Computed values

At the LAK on r²SCAN geometries level, an In atom (bonded to 6 O; 3.86 Å from the defect) at an O vacancy holding two H (charge +2; as one H on metal and a hydroxyl; the missing O was bonded to 1 In, 1 Ga and 2 Zn; nearest metals Ga at 1.9 Å, Zn at 2.0 Å, Zn at 2.2 Å, In at 3.1 Å and Ga at 3.5 Å) in amorphous indium gallium zinc oxide with an atomic ratio of In:Ga:Zn = 1:3:6 (remark: such values missed their lab check, which had only other elements; a learned potential made the glass; the sign means little, as η is near 1) shows a quadrupole coupling C_Q of ¹¹⁵In of -168 MHz.
At the LAK on r²SCAN geometries level, an In atom (with a share of the trapped electrons; neighbours O at 2.12, 2.18, 2.19 and 2.27 Å; nearest metal Ga at 2.69 Å; 5.23 Å from the defect) at interstitial H (charge -1; as a hydroxyl; nearest metals Ga at 2.4 Å, Zn at 2.7 Å, In at 2.7 Å, Ga at 2.9 Å and Ga at 3.0 Å) in amorphous-phase InGaZnO4 (remark: such values missed their lab check, which had only other elements; a learned potential made the glass; metals trap two of the electrons, and in HSE06 such forms are almost never as stable as charge +1; includes a lasting rearrangement of the glass) shows a quadrupole coupling C_Q of ¹¹⁵In of 224 MHz and a field-gradient asymmetry η of 0.83.
According to r²SCAN with semicore states, an In atom (bonded to 5 O at 2.06 to 2.34 Å) in a-In-Ga-O (cation ratio In:Ga = 1:2) (defect-free, quenched sample 1) (remark: such values missed their lab check, which had only other elements; a learned potential made the glass) has a quadrupole coupling C_Q of ¹¹⁵In of -193 MHz.
At the r2SCAN meta-GGA level, an In atom (bonded to 6 O at 2.10 to 2.29 Å) in amorphous In-Ga-Zn oxide (In:Ga:Zn = 10:1:1) (defect-free, quenched sample 4) (remark: such values missed their lab check, which had only other elements; a learned potential made the glass) shows a quadrupole coupling C_Q of ¹¹⁵In of -141 MHz and a field-gradient asymmetry η of 0.43.